Within r2SCAN+rVV10, a surface Ti atom (bonded to 5 O, and to F of the adsorbate; 1.6 Å below the adsorbate-free surface's top heavy atom) beside intact adsorbed XeF2 on (001)-oriented anatase TiO2 after surface hydroxylation (4.7 × 10¹⁴ terminal OH groups/cm²) (areal coverage of 0.78 per square nanometer) (remark: the real surface's full reconstruction is left out; at best metastable, as a reacted form is lower) is found to have a shortest Ti–O bond length of 1.82 Å, a max. Ti-O bond distance of 1.94 Å and a length of the Ti-F bond to the adsorbed species of 2.48 Å.